Compound	System	Functional	Remark	Result
a-InGaZnO (In:Ga:Zn = 1:3:2)	Zn atom (bonded to 5 O; 2.54 Å from the defect) at interstitial H (charge +1; as a hydroxyl; nearest metals Ga at 2.3 Å, Zn at 2.4 Å, Zn at 2.5 Å, Zn at 2.7 Å and Ga at 2.9 Å)	r2SCAN meta-GGA	such values missed their lab check; a learned potential made the glass; includes a lasting rearrangement of the glass	nuclear quadrupole coupling constant C_Q of ⁶⁷Zn -16.2 MHz; quadrupolar asymmetry parameter η_Q 0.51
a-InGaZnO (In:Ga:Zn = 1:3:6)	Zn atom (bonded to 4 O; 3.52 Å from the defect) at an O vacancy holding one H (charge +1; as H on metal; the missing O was bonded to 1 Ga and 3 Zn; nearest metals Zn at 1.7 Å, Zn at 2.1 Å, Ga at 2.7 Å, Zn at 2.7 Å and Ga at 3.5 Å)	LAK on r²SCAN geometries	such values missed their lab check; a learned potential made the glass	nuclear quadrupole coupling constant C_Q of ⁶⁷Zn 20.5 MHz
a-InGaZnO (In:Ga:Zn = 1:4:1)	Zn atom (neighbours O at 1.92, 2.00, 2.05 and 2.07 Å; nearest metal Ga at 2.95 Å; 2.9 Å from the defect) at interstitial H (charge +1; as a hydroxyl; nearest metals Zn at 2.5 Å, Ga at 2.6 Å, In at 2.6 Å, Ga at 2.8 Å and Ga at 2.8 Å)	LAK on r²SCAN geometries	such values missed their lab check; a learned potential made the glass; includes a lasting rearrangement of the glass; the sign means little, as η is near 1	nuclear quadrupole coupling constant C_Q of ⁶⁷Zn -24.4 MHz; quadrupolar asymmetry parameter η_Q 0.91
a-InGaZnO (In:Ga:Zn = 1:2:1)	Zn atom (bonded to 4 O; 3.96 Å from the defect) at an O vacancy holding two H (charge 0; as two H on metals; the missing O was bonded to 2 Ga and 1 Zn; nearest metals Zn at 1.7 Å, Ga at 1.9 Å, Ga at 2.1 Å, Ga at 3.1 Å and Zn at 3.3 Å)	r2SCAN meta-GGA	such values missed their lab check; a learned potential made the glass	nuclear quadrupole coupling constant C_Q of ⁶⁷Zn 31.9 MHz; quadrupolar asymmetry parameter η_Q 0.26
a-InGaZnO (In:Ga:Zn = 2:1:2)	Zn atom (bonded to 4 O; 3.17 Å from the defect) at interstitial H (charge -1; as a hydroxyl; nearest metals Zn at 2.6 Å, Zn at 2.7 Å, In at 2.7 Å, Ga at 3.0 Å and Zn at 3.2 Å)	r2SCAN meta-GGA	such values missed their lab check; a learned potential made the glass; it may ionize in a larger cell; metals trap two of the electrons, and in HSE06 such forms are almost never as stable as charge +1; includes a lasting rearrangement of the glass	nuclear quadrupole coupling constant C_Q of ⁶⁷Zn 20.7 MHz; quadrupolar asymmetry parameter η_Q 0.48
a-In-Zn-O (cation ratio In:Zn = 1:5)	Zn atom (bonded to 4 O; 3.72 Å from the defect) at interstitial H (charge -1; as H on metal; nearest metals Zn at 1.7 Å, Zn at 1.7 Å, Zn at 2.1 Å, Zn at 2.6 Å and In at 3.1 Å)	HSE06 on r²SCAN geometries	such values missed their lab check; a learned potential made the glass; usually not the lowest form at this charge	nuclear quadrupole coupling constant C_Q of ⁶⁷Zn 24.3 MHz
a-InGaZnO (In:Ga:Zn = 1:1:2)	Zn atom (bonded to 3 O and 1 H; to 4 O without the defect; 1.73 Å from the defect) at an O vacancy holding one H (charge -1; as H on metal; the missing O was bonded to 2 In and 2 Zn; nearest metals Zn at 1.7 Å, Zn at 2.0 Å, In at 2.1 Å, In at 2.1 Å and In at 3.1 Å)	r2SCAN meta-GGA	such values missed their lab check; a learned potential made the glass; it may ionize in a larger cell; metals trap two of the electrons, and in HSE06 such forms are almost never as stable as charge +1	nuclear quadrupole coupling constant C_Q of ⁶⁷Zn -22.6 MHz; quadrupolar asymmetry parameter η_Q 0.84
a-Ga-Zn-O (cation ratio Ga:Zn = 1:1)	Zn atom (bonded to 4 O; 2.65 Å from the defect) at interstitial H (charge -1; as H on metal; nearest metals Zn at 1.7 Å, Ga at 1.8 Å, Zn at 2.6 Å, Ga at 2.7 Å and Zn at 2.7 Å)	HSE06 on r²SCAN geometries	such values missed their lab check; a learned potential made the glass; usually not the lowest form at this charge	nuclear quadrupole coupling constant C_Q of ⁶⁷Zn 14.7 MHz
a-In-Zn-O (cation ratio In:Zn = 1:1)	Zn atom (bonded to 4 O at 1.93 to 2.08 Å), defect-free, quenched sample 6	LAK on r²SCAN geometries	such values missed their lab check; a learned potential made the glass	nuclear quadrupole coupling constant C_Q of ⁶⁷Zn -20.5 MHz
a-In-Zn-O (cation ratio In:Zn = 1:2)	Zn atom (bonded to 4 O at 1.98 to 2.04 Å) (the lower in coupling of 2 such), defect-free, quenched sample 7	LAK on r²SCAN geometries	such values missed their lab check; a learned potential made the glass	nuclear quadrupole coupling constant C_Q of ⁶⁷Zn -14.4 MHz
a-InGaZnO (In:Ga:Zn = 1:1:4)	Zn atom (bonded to 4 O; 3.58 Å from the defect) at interstitial H (charge -1; as a hydroxyl; nearest metals Zn at 2.5 Å, Zn at 2.7 Å, Zn at 2.8 Å, Zn at 2.8 Å and Ga at 3.0 Å)	r2SCAN meta-GGA	such values missed their lab check; a learned potential made the glass; metals trap two of the electrons, and in HSE06 such forms are almost never as stable as charge +1	nuclear quadrupole coupling constant C_Q of ⁶⁷Zn 23.3 MHz; quadrupolar asymmetry parameter η_Q 0.63
amorphous Ga-Zn oxide (Ga:Zn = 2:1)	Zn atom (bonded to 4 O; 2.63 Å from the defect) at an O vacancy with one H 4.1 Å away (charge -1; as H on metal; the missing O was bonded to 2 Ga and 1 Zn; the metals nearest to the vacant site are Zn at 1.3 Å, Ga at 1.4 Å, Ga at 2.5 Å, Ga at 3.3 Å and Ga at 3.7 Å)	LAK on r²SCAN geometries	such values missed their lab check; a learned potential made the glass; metals trap two of the electrons; includes a lasting rearrangement of the glass	nuclear quadrupole coupling constant C_Q of ⁶⁷Zn 13.6 MHz
a-Ga-Zn-O (cation ratio Ga:Zn = 1:2)	Zn atom (bonded to 4 O; 2.29 Å from the defect) at interstitial H (charge +1; as a hydroxyl; nearest metals Zn at 2.3 Å, Zn at 2.4 Å, Ga at 2.5 Å, Zn at 2.8 Å and Zn at 3.0 Å)	HSE06 on r²SCAN geometries	such values missed their lab check; a learned potential made the glass	nuclear quadrupole coupling constant C_Q of ⁶⁷Zn -19.0 MHz
amorphous In-Ga-Zn oxide (In:Ga:Zn = 2:1:3)	Zn atom (bonded to 4 O at 1.96 to 2.04 Å), defect-free, quenched sample 4	LAK on r²SCAN geometries	such values missed their lab check; a learned potential made the glass	nuclear quadrupole coupling constant C_Q of ⁶⁷Zn 17.0 MHz
a-Ga-Zn-O (cation ratio Ga:Zn = 1:5)	Zn atom (bonded to 4 O at 1.92 to 2.06 Å), defect-free, quenched sample 4	r²SCAN with semicore states	such values missed their lab check; a learned potential made the glass	nuclear quadrupole coupling constant C_Q of ⁶⁷Zn -13.4 MHz
a-In-Zn-O (cation ratio In:Zn = 2:1)	Zn atom (bonded to 4 O at 2.01 to 2.08 Å), defect-free, quenched sample 5	r²SCAN with semicore states	such values missed their lab check; a learned potential made the glass	nuclear quadrupole coupling constant C_Q of ⁶⁷Zn 22.0 MHz